Task: estimate the HSE06 result for defect complex of N_O and F near the interface of amorphous SiO2 on amorphous InGaZnO4 (a-InGaZnO4 side of interface 1, d = 6.5 Å) (remark: one site in one model; a metastable level; the glass itself may hold the carrier; includes a wider rearrangement of the stack; an unsure charge correction; this method missed its lab check).
Answer: (+6/+5) charge transition level above the a-InGaZnO4 VBM 1.73 eV